Calculated properties

Compound, Case, Theory, Remark, C_Q(¹⁷O) [MHz]
a-InGaZnO4 cooled at a rate of 3 × 10¹² K/s, "O atom (bonded to 2 In, 1 Ga and 1 Zn at 1.91 to 2.54 Å), defect-free, quenched sample 8", HSE06 on r²SCAN geometries, such values missed their lab check; a learned potential made the glass, 4.03